| Compound | Space group | Method | Result |
|---|---|---|---|
| Sr2MgIrGa2 | #72 | r²SCAN | states at the Fermi level per eV per atom of its element (Sr 4d) 0.55; states at the Fermi level per eV per atom of its element (Ir 5d) 0.56; states at the Fermi level per eV per atom of its element (Ga 4s) 0.021; states at the Fermi level per eV per atom of its element (Ga 4p) 0.60 |
| LaPdGa3 | #119 | r²SCAN | states at the Fermi level per eV per atom of its element (La 5d) 0.62; states at the Fermi level per eV per atom of its element (La 4f) 0.077; states at the Fermi level per eV per atom of its element (Pd 4d) 0.22; states at the Fermi level per eV per atom of its element (Ga 4s) 0.029; states at the Fermi level per eV per atom of its element (Ga 4p) 0.26 |
| CaC6 | #166 | r²SCAN | states at the Fermi level per eV per atom of its element (Ca 3d) 0.34; states at the Fermi level per eV per atom of its element (C 2p) 0.14 |
| DyZnTl | P63/mmc | r²SCAN | states at the Fermi level per eV per atom of its element (Dy 5d) 0.99; states at the Fermi level per eV per atom of its element (Zn 3d) 0.014; states at the Fermi level per eV per atom of its element (Tl 6s) 0.007; states at the Fermi level per eV per atom of its element (Tl 6p) 0.26 |
| Mg2CuGa3 | #25 | r²SCAN | states at the Fermi level per eV per atom of its element (Cu 3d) 0.086; states at the Fermi level per eV per atom of its element (Ga 4s) 0.079; states at the Fermi level per eV per atom of its element (Ga 4p) 0.35 |
| Sc4Rh2Zn | R-3m | r²SCAN | states at the Fermi level per eV per atom of its element (Sc 3d) 0.77; states at the Fermi level per eV per atom of its element (Rh 4d) 0.18; states at the Fermi level per eV per atom of its element (Zn 3d) 0.019 |
| Li2PtP | #160 | r²SCAN | states at the Fermi level per eV per atom of its element (Pt 5d) 0.35; states at the Fermi level per eV per atom of its element (P 3p) 0.51 |
| Mg6ZnGa2 | Immm | r²SCAN | states at the Fermi level per eV per atom of its element (Zn 3d) 0.002; states at the Fermi level per eV per atom of its element (Ga 4s) 0.043; states at the Fermi level per eV per atom of its element (Ga 4p) 0.91 |